Simulation summary

TaTi5C4Si2 (#164) by HSE06 hybrid DFT → density of states within about 0.4 eV of the Fermi level 0.256 states/eV per atom
Hf4V3Fe3W2 (#166) by r2SCAN meta-GGA → density 12.12 g/cm³, mean distance to the nearest neighbour 2.694 Å, lattice constant a 5.124 Å, lattice constant c 50.69 Å, mean distance from Hf to its 16 nearest neighbours 3.048 Å
Sc4ZnC2Bi (#187), Lu replacing Sc (site 2 of 2), 1 in 16 by DFT (PBEsol) → substitution energy 0.0 eV
K2LiRhH6 (#225) by RPA@r2SCAN (remark: doubtful: it includes the strain energy of another functional's geometry) → formation energy -0.3 eV per atom